At the DFT-r2SCAN level, Bi6SbO12 (R-3) shows a field gradient Vzz (Bi) of -18.1 ×10²¹ V/m², a field gradient's asymmetry (Bi) of 0.89, a quadrupole coupling size (Bi) of 185 MHz, a highest NQR line (Bi) of 28.7 MHz, a field gradient Vzz (Sb) of 1.96 ×10²¹ V/m² and a field gradient's asymmetry (Sb) of 0.00. According to r²SCAN+rVV10, Rb2Li3I5 (C2/m) has an electrons per atom (filled shells, Rb 4p) of 6.0, a band centre from the valence band top (filled shells, Rb 4p) of -9.78 eV, an electrons per atom (filled shells, I 5p) of 5.7 and a band centre from the valence band top (filled shells, I 5p) of -1.07 eV. At the r²SCAN+U+rVV10 shifted to the HSE06 gap level, Ni5Te4O12Cl2 (C2/c) shows an onset of direct absorption at 1 per μm of 4.56 eV, a theoretical onset above band gap of 0.29 eV, an onset of direct absorption at 10 per μm of 4.87 eV, a direct absorption at 589 nm of 0.00 per μm and an efficiency of an ideal solar cell 0.5 μm thick by direct absorption of 0.0 %. At the DFT-r2SCAN level, In7Sn (Fm-3m) shows an absorption of a small sphere in water (400 to 700 nm) of 3.7 μm²/μm³ and an absorption of a small sphere in water (700 to 1350 nm) of 1.2 μm²/μm³. According to r²SCAN+rVV10, AcSCl (P21/c) has an electrons per atom (filled shells, Ac 6d) of 1.7, an electrons per atom (filled shells, Ac 5f) of 0.4, a band centre from the valence band top (filled shells, Ac 5f) of -1.92 eV, an electrons per atom (filled shells, S 3p) of 4.6, a band centre from the valence band top (filled shells, S 3p) of -1.11 eV and an electrons per atom (filled shells, Cl 3p) of 5.4. According to DFT-r2SCAN, BaMgPtGe2 (I-4m2) has an absorption of a small sphere in water (400 to 700 nm) of 18 μm²/μm³ and an absorption of a small sphere in water (700 to 1350 nm) of 9.9 μm²/μm³. At the r²SCAN+rVV10 shifted to the HSE06 gap level, Rb2Y2ZrSe6 (C2/m) shows a refractive index at long wavelengths of 2.36, an electronic permittivity of 5.58, a refractive index at 589 nm of 2.59, a birefringence at long wavelengths of 0.197, a birefringence at 589 nm of 0.319 and an onset of direct absorption at 1 per μm of 2.86 eV. According to DFT-r2SCAN, Ni3Fe (Pnma) has a field gradient Vzz (Fe) of 1.81 ×10²¹ V/m² and a field gradient's asymmetry (Fe) of 0.80. At the r²SCAN+rVV10 level, La4Te7 (P-42m) shows a theoretical band gap of 0.00 eV. According to DFT-HSE06, IrK2Cs2O6 (C2/m) has a sizes of the largest moments within atomic spheres (O) of 0.30 μB and a sizes of the largest moments within atomic spheres (Ir) of 0.28 μB. According to DFT-r2SCAN, InPt2Sr2 (C2/c) (remark: metallic, and in good metals electrons carry most of the heat) has a bulk over shear modulus of 2.30, a longitudinal sound speed of 3.45 km/s, a transverse sound speed of 1.81 km/s, a mean sound speed of 2.02 km/s, a Debye temperature of 206 K and a minimum lattice thermal conductivity of 0.46 W/(m K). At the DFT-r2SCAN level, Ga2PtPd3La2 (P3m1) shows an elastic constant (C11) of 164 GPa, an elastic constant (C12) of 89.7 GPa, an elastic constant (C13) of 67.2 GPa, an elastic constant (C33) of 114 GPa, an elastic constant (C44) of 26.8 GPa and an elastic constant (C14) of 0.0 GPa. According to DFT-r2SCAN, Rh2IrAl3 (P4/mmm) has a plasma frequency of 4.34 eV, a rms Fermi velocity of 6.82 ×10⁵ m/s and a resistivity times mean free path of 20.8 ×10⁻¹⁶ Ω m². At the r²SCAN+rVV10 level, Ce2USe4 (I-42d) shows a volume of 25.4 Å³/atom. According to r²SCAN shifted to the HSE06 gap, ternary skutterudite Ge3Ir2S3 (R-3) has a refractive index at 589 nm (across c) of 3.81 and a refractive index at 589 nm (along c) of 3.83. At the DFT-r2SCAN level, Pd8Sn2Sb (C2/m) shows a reflectance (450 nm) of 49 %, a reflectance (550 nm) of 51 %, a reflectance (633 nm) of 55 % and a reflectance (650 nm) of 55 %. At the DFT-r2SCAN level, Cs2SiH5F (I4mm) shows a hole mass (in the ab plane) of 3.0 m_e and a hole mass (along c) of 2.8 m_e. According to DFT-r2SCAN, CrInCuS4 (Imma) has a resistivity times mean free path along worst axis of 43.4 ×10⁻¹⁶ Ω m² and a spin polarisation of current of 91 %. According to DFT-r2SCAN, In3AuSr (I4mm) has a mean Bader basin volume (Sr) of 21.1 Å³, a mean Bader basin volume (Au) of 30.6 Å³ and a mean Bader basin volume (In) of 26.9 Å³. According to DFT-r2SCAN, Cu3Ca2 (Cmce) has an elastic constant (C11) of 83.2 GPa, an elastic constant (C12) of 39.0 GPa, an elastic constant (C13) of 52.1 GPa, an elastic constant (C22) of 77.7 GPa, an elastic constant (C23) of 42.6 GPa and an elastic constant (C33) of 91.2 GPa. At the r²SCAN+rVV10 shifted to the HSE06 gap level, C8H6O4S2W (P-1) shows a refractive index at long wavelengths of 2.08, an electronic permittivity of 4.31, a refractive index at 589 nm of 2.28, a birefringence at long wavelengths of 0.220, a birefringence at 589 nm of 0.417 and an onset of direct absorption at 1 per μm of 2.53 eV. At the r²SCAN+U level, Cd3V4P6O24 (P-1) shows a formation energy of -2.43 eV/atom. According to DFT-r2SCAN, BiAu2Mg2 (P4/mbm) has a volume of 20.6 Å³/atom. At the DFT-r2SCAN level, Co3MnNb2 (P63/mmc) shows a formation energy of -0.08 eV/atom.